First-principles data

HISS predicts that a V_O–H complex near the m-HfO2(001)/a-SiO2 interface (5.9 Å from interface 1, on the monoclinic HfO2 side) (remark: one site in one model; a metastable level in HSE06; the same calculation in HSE06 missed its lab check) has a CTL (+1/0) relative to the m-HfO2 VBM of 5.99 eV.

ωB97X-D3(BJ) gives the gas-phase protolysis Cu(iPr-amd) + HN(CH3)2 → Cu(N(CH3)2) + HiPr-amd (HiPr-amd: N,N'-diisopropylacetamidine, iPr-amd: N,N'-diisopropylacetamidinate) a ΔS_rxn at 298 K and 1 bar of 16.2 J/(mol K) and a zero-point vibrational energy contribution to the heat of reaction of -0.7 kJ mol⁻¹.

r²SCAN+rVV10//rev-vdW-DF2 gives the reaction Ru(dmbd)* → Ru(CH3C(CH)C(CH2)CH3)* + H* on Al/Ru-terminated RuAl(110) (dmbd: 2,3-dimethylbutadiene) (remark: the same calculation in rev-vdW-DF2 missed its lab check; the barrier may be too low, as DFT didn't follow the whole path; the slab's lower magnetic state isn't used) an activation energy (E_a) relative to the adsorbed reactant state of 0.69 eV.

LAK on r²SCAN geometries predicts that an O atom (bonded to 1 In and 3 Zn; 3.44 Å from the defect) at interstitial H (charge -1; as a hydroxyl; nearest metals Zn at 2.4 Å, Zn at 2.4 Å, Zn at 2.7 Å, Zn at 2.7 Å and Zn at 3.0 Å) in In-Zn-O in the amorphous phase (In:Zn at. ratio 1:5) (remark: such values missed their lab check; a learned potential made the glass; it may ionize in a larger cell; metals trap two of the electrons, and in HSE06 such forms are almost never as stable as charge +1; includes a lasting rearrangement of the glass) has a ¹⁷O C_Q of 2.44 MHz.